Computed values

| Formula | Symmetry | Case | Theory | Room-temperature resistivity [μΩ·cm] |
|---|---|---|---|---|
| AlRh₃ | I4/mmm | in the unit cell of Ag₃Al | r²SCAN | 177 |
| MoPt | P4/nmm | - | GGA-PBEsol | 10 |
| SbSc₂Se | P4/mmm | - | GGA-PBEsol | 33 |
| GaLiTiZn | Pmmm | in the unit cell of MgTiZnGa | r²SCAN | 24 |
| NbCuZn | Cmcm | - | GGA-PBEsol | 55 |
| CSnZr₂ | R-3m | - | r²SCAN | 26 |
| Pt2Al | I4/mmm | - | r²SCAN | 5 |
| C14 Be₂W | P6₃/mmc | - | GGA-PBEsol | 33 |